- As$_{4}$HgSSc$_{4}$ (space group R3m, rhombohedral): MACE-MPA-0 (machine-learned potential) single-crystal elastic constant C44 9.44 GPa, polycrystalline Poisson's ratio ν (Hill average) 0.412, longitudinal acoustic velocity (polycrystalline average) 4.029 km s⁻¹, aggregate shear-wave velocity V$_{S}$ 1.560 km s⁻¹, Debye temperature (elastic) 171.7 K
- Cd$_{3}$MgSeTe$_{3}$ (space group Pmm2, orthorhombic), under uniaxial strain of -2% in the [010] direction: PBEsol V/N 32.0 Å^3/atom